[DFT (r2SCAN)] NbPtSi (No. 62), (001) facet, 3.7 Å thin film: calculated E_g = 0.00 eV
[vdW-DF2] Sr₄SnS₅ (No. 87): calculated E_g = 1.96 eV
[hybrid DFT (HSE06)] PdCu₄ (No. 12): calculated E_g = 0.00 eV
[hybrid DFT (HSE06)] Sc4CNS2 (P2/m): calculated E_g = 0.00 eV
[hybrid DFT (HSE06)] Rh₂InSn (No. 139), (100) facet, 6.5 Å thin film: calculated E_g = 0.00 eV
[hybrid DFT (HSE06)] PdSeI2 (P-1): calculated E_g = 0.78 eV
[HSE12] CoPt₂Pd (No. 166): calculated E_g = 0.00 eV
[hybrid DFT (HSE06)] wurtzite-derived cadmium germanium nitride, (010) facet, 3.4 Å thin film: calculated E_g = 2.42 eV